DFT results

Within DFT (PBEsol), NaIn2Br3 in Immm, orthorhombic is found to have a m_h* (harmonic average over directions) of 0.513 m₀.
Al3GaPSb3 in Amm2, orthorhombic was studied in HSE06 hybrid DFT, where its m_h* (harmonic average over directions) equals 0.190 m₀.
Within WC, CdInGaSiO6 in R3 (remark: doubtful) is found to have a m_h* (harmonic average over directions) of 2.035 m₀.
Within HSE06 hybrid DFT, La2Ti2O7 in C2/m, monoclinic (remark: doubtful) is found to have a m_h* (harmonic average over directions) of 1.498 m₀.